DFT results

InGaSeTe (space group P-6m2, hexagonal) was studied in r2SCAN+rVV10, where its calculated VBM–CBM gap equals 0.6 eV.

Within HSE06@PBE, CaCO<sub>3</sub> (space group Pnma, orthorhombic) ((010) biaxial strain, ε = +2%) is found to have a calculated VBM–CBM gap of 6.8 eV.

In experiments on Mg0.5Zn0.5O (alloy), the band gap is 4.5 eV (film, metastable solid solution). MgZnO<sub>2</sub> (space group P-4m2, tetragonal) (+1.8% shear, axes [100] and [001]) was studied in TPSS, where its calculated VBM–CBM gap equals 2.1 eV.

Within GW (G0W0 from PBE), Bi<sub>2</sub>O<sub>2</sub>Se (space group I4/mmm, tetragonal) is found to have a calculated VBM–CBM gap of 0.9 eV.

Within WC, HfSiC<sub>2</sub> (space group P6<sub>3</sub>mc, hexagonal) ((0001) biaxial strain, ε = +1.6%) is found to have a calculated VBM–CBM gap of 1.1 eV.

Within B3LYP, BaAgBi (space group P6<sub>3</sub>/mmc, hexagonal) (under 1 GPa) is found to have a calculated VBM–CBM gap of 0.0 eV.

Within revPBE, cubic Na2YAuF6 (space group Fm-3m) is found to have a calculated VBM–CBM gap of 1.1 eV.

Within DFT-r2SCAN, Cu3PS4 (space group Pmn21) is found to have a calculated VBM–CBM gap of 1.4 eV.